Simulation summary

Task: estimate the r2SCAN + a Boltzmann size-effect model result for fluorite-type PtGa2 (space group Fm-3m) ((001) top surface, current along [110], single crystal with fully diffuse surfaces) (remark: not checked against measurements; its bulk resistivity comes from a calculation that missed its lab check).
Answer: line resistivity at 295 K (5 nm CD, aspect ratio 1) 27.6 μΩ-cm, line resistivity at 295 K (10 nm CD, aspect ratio 1) 18.7 μΩ-cm and line resistivity at 295 K (20 nm CD, aspect ratio 1) 14.4 μΩ-cm